Calculated properties

According to LAK on r2SCAN geometries, an In atom (neighbours O at 2.09, 2.10, 2.14, 2.21 and 2.22 Å; nearest metal Ga at 2.99 Å; 3.76 Å from the defect) at an O vacancy holding one H (charge 0; as H on metal; the missing O was bonded to 1 In, 1 Ga and 1 Zn; nearest metals In at 1.7 Å, Zn at 2.2 Å, Zn at 3.2 Å, In at 3.4 Å and Ga at 3.4 Å) in low-density amorphous structure of InGaZnO$_{4}$ at 4.75 grams per cubic centimetre (remark: a learned potential made the glass; this form is never the stable one in HSE06) has a l = 0 component of the spin population in the atom's PAW augmentation sphere of 0.004 electrons, an atomic p spin population (PAW sphere) of 0.002 electrons and a d-orbital spin population in the atom's PAW sphere of 0.000 electrons.